crystal  space group  method  E_form [eV per atom]
Ti4CO  P-3m1  DFT (r2SCAN)  -1.31